First-principles data

r²SCAN+rVV10//rev-vdW-DF2 predicts that Ru(CO)(acac) adsorbed on the (10-11) facet of Ru (acac: acetylacetonate) (remark: the same calculation in rev-vdW-DF2 missed its lab check) has a formation energy (against Ru(s), CH4(g), H2O(g) and H2(g)) of 4.97 eV. HISS gives fluorine substituting for oxygen in amorphous InGaZnO4 with a low density of 5.53 g/cm³ (O site originally coordinated by Ga (1.85 Å) and two Zn (1.87, 1.97 Å), EF at the CBM, referenced to ½F2 and ½O2) (remark: a learned potential made the glass; not checked against measurements; one site in one model) a formation energy (charge +1) of -1.06 eV. DFT (r2SCAN) gives O-vacancy defect near the interface of an amorphous Al2O3 film on amorphous InGa3Zn2O8 (1.9 Å from interface 2 in a-Al2O3, coordinated by 2 Al, EF at the a-InGa3Zn2O8 VBM, chemical potential referenced to O2 molecules) (remark: one site in one model; not converged with the cell's size; a lower structure may be missing; not checked against measurements) a formation energy (charge +2) of 0.15 eV. r²SCAN+rVV10//rev-vdW-DF2 predicts that SiH3SiH2 adsorbed on Si-terminated TaSi2(10-12) (remark: the same calculation in rev-vdW-DF2 missed its lab check) has a formation energy (against SiH4(g) and H2(g)) of -1.56 eV. rev-vdW-DF2 gives the Co(CH3N(CH3)CH2CHN(CH3)CH3) fragment adsorbed on the (110) surface of CoAl terminated by both aluminum and cobalt (remark: this method missed its lab check) a formation energy (against Co(s), CH4(g), NH3(g) and H2(g)) of 5.37 eV. HSE06 (relaxed in HSE06) gives an interstitially incorporated O2 molecule in amorphous-phase In2O3 (adjacent to a void, where the charge 0 state is a triplet O2 molecule with no metal bound to either O, Fermi energy at the conduction band edge, relative to gaseous O2) (remark: a learned potential made the glass; not checked against measurements, and a related check on crystals missed; without dispersion; one site in one model; includes a lasting rearrangement of the glass) a formation energy (charge -2) of 1.25 eV. HISS predicts that interstitial O in amorphous In-Ga oxide (In:Ga = 1:1) (at a site where it rests at charge 0 as a peroxide ion, with O bonded to Ga at 2.00 Å, In at 2.16 Å, and O bonded to In at 2.22 Å, In at 2.34 Å, In at 2.53 Å, Fermi level at the conduction band minimum, against ½O2) (remark: a learned potential made the glass; not checked against measurements, and a related check on crystals missed; one site in one model) has a formation energy (charge 0) of 1.19 eV and a formation energy (charge -2) of -1.78 eV. DFT (r2SCAN) predicts that Cl_O in amorphous In-Ga-Zn-O (In:Ga:Zn = 1:2:1) (O site whose first shell was Zn (1.93, 1.94, 2.01 Å) and Ga (2.02 Å), electron chemical potential at the CBM, atomic chemical potentials set by ½Cl2 and ½O2) (remark: a learned potential made the glass; not checked against measurements; one site in one model) has a formation energy (charge +1) of 0.51 eV. r²SCAN+rVV10//rev-vdW-DF2 gives CF3CO* on Rh(111) (remark: the same calculation in rev-vdW-DF2 missed its lab check; the slab's lower magnetic state isn't used) a formation energy (against H2O(g), CH4(g), HF(g) and H2(g)) of 3.69 eV. r²SCAN+rVV10//rev-vdW-DF2 predicts that atomic H adsorbed on Ir(111) precovered with 3.9 C per nm² (1.03 nm² cell) (remark: the same calculation in rev-vdW-DF2 missed its lab check on clean surfaces; the layer rearranges into a lower form than its reference; the search may have missed a lower arrangement of the layer) has a formation energy (against H2(g)) of -0.50 eV and a change in adsorption energy from the clean surface (positive if weaker) of 0.12 eV. RPBE//rev-vdW-DF2 predicts that CH2CC(ads) on Mo5Si3(110) with Si termination (remark: the same calculation in rev-vdW-DF2 missed its lab check) has a formation energy (against CH4(g) and H2(g)) of 4.94 eV. rev-vdW-DF2 gives TiNCl2(ads) on TiN(100) with N/Ti termination (remark: this method missed its lab check) a formation energy (against Ti(s), HCl(g), NH3(g) and H2(g)) of -4.60 eV. hybrid DFT (HSE06) predicts that N_O in amorphous In-Ga-Zn-O (In:Ga:Zn = 2:2:1) (O site originally coordinated by two Ga (1.83, 1.87 Å) and one In (2.19 Å), Fermi level at the CBM, referenced to ½N2 and ½O2) (remark: a learned potential made the glass; not checked against measurements, and a related check on crystals missed; one site in one model) has a formation energy (charge +1) of 5.95 eV and a formation energy (charge -1) of 4.32 eV. r²SCAN+rVV10//rev-vdW-DF2 predicts that Al(CH3CH(CH2)CH3)3F adsorbed on Al-terminated Al3Ti(110) (remark: the same calculation in rev-vdW-DF2 missed its lab check) has a formation energy (against Al(s), CH4(g), HF(g) and H2(g)) of 5.50 eV. r²SCAN+rVV10//rev-vdW-DF2 gives Ru(CH3C(O)CC(CH3)O)(acac)2 adsorbed on Ru/Si-terminated CsCl-type RuSi(110) (acac: acetylacetonate) (remark: the same calculation in rev-vdW-DF2 missed its lab check) a formation energy (against Ru(s), CH4(g), H2O(g) and H2(g)) of 16.52 eV. rev-vdW-DF2 gives Rh(C2H4)Cp adsorbed on Al/Rh-terminated RhAl(110) (remark: this method missed its lab check) a formation energy (against Rh(s), CH4(g) and H2(g)) of 6.81 eV.